At the r²SCAN level, Hg2Mg2BeSe3Te2 (Cm) (remark: doubtful: two programs disagree under PBEsol) shows a harmonic mean of the directional hole effective masses of 0.544 m₀. At the GGA-PBEsol level, a (010)-oriented surface of ZnZr2Si (Amm2) (film 7.6 angstroms in thickness) shows a surface formation energy of 2.27 J/m².